DFT results

formula  space group  system  functional  remark  result
AlNiTh  P-62m, no. 189  -  DFT (r2SCAN)  -  volume 19 Å³/atom
C54 TiGe2  Fddd  (111) surface  r2SCAN+rVV10  -  E$_{surf}$ 1.5 J/m2
SnBr$_{2}$F$_{2}$  C2/c, no. 15  -  r2SCAN+rVV10  -  shear modulus 4 GPa; Young modulus 12 GPa
Sr2MgBi2  Cmc21  -  hybrid DFT (HSE06)  -  calculated smallest direct gap 1.01 eV; calculated E$_{g}$ (with SOC) 0.47 eV
PbAuPd  Cmcm, no. 63  -  DFT (r2SCAN)  with spin-orbit coupling  E$_{hull}$ (compound itself excluded from the hull) 47 meV/atom
Sm$_{2}$SeS$_{2}$  Immm, no. 71  -  r2SCAN+rVV10  -  formation energy per atom -2.3 eV per atom
cubic Er$_{2}$Ge$_{2}$O$_{7}$  -  -  HSE06 with spin-orbit coupling where it matters, over all directions  without spin-orbit coupling  conduction-band effective mass 0.34 m0
BiSrO$_{3}$  P2$_{1}$/c, no. 14  -  DD-r2SCANH with spin-orbit coupling  -  calculated E$_{gap}$ 1.6 eV
ScIrAs  Pnma  -  DFT (r2SCAN)  -  magnetic moment per atom 0.0 Bohr magnetons per atom
cubic Sr24Hf3TcO32  Pm-3m  -  HSEsol  the magnetic order is undecided  largest atom-resolved magnetic moment 1.80 Bohr magnetons; magnetization 0.03 T
Al$_{2}$FeMnCr$_{2}$  P4mm, no. 99  -  DFT (r2SCAN)  -  formation energy per atom -0.1 eV per atom
β-Pd$_{3}$Mg  Pm-3m, no. 221  -  DFT (r2SCAN)  -  shear modulus 41 GPa; Young modulus 113 GPa
BiAu$_{2}$Ca$_{2}$(1 1 1) surface  Cmmm, no. 65  -  r2SCAN+rVV10  -  WF 3.5 eV
Sr$_{3}$SiO$_{5}$(1 0 1) surface  I4/mcm, no. 140  -  DFT (r2SCAN)  -  VBM depth below vacuum 4.4 eV
Hf$_{4}$SiC$_{2}$  Cmcm, no. 63  Fe at infinite dilution  DFT (r2SCAN)  -  dilute heat of solution of Fe 0.86 eV; solution enthalpy ΔH$_{sol}$ of Fe at the solid solubility limit 1.07 eV; V(cell with one Fe solute) − V(pristine cell) 0.0 Å³
hexagonal GaErO$_{3}$  -  -  DFT (r2SCAN)  4f moments left out  magnetic moment per atom 0.0 Bohr magnetons per atom